Calculated properties

We ran linear response in PBEsol on Hf4PdAg (P4/mmm) and found that its λ is 0.42.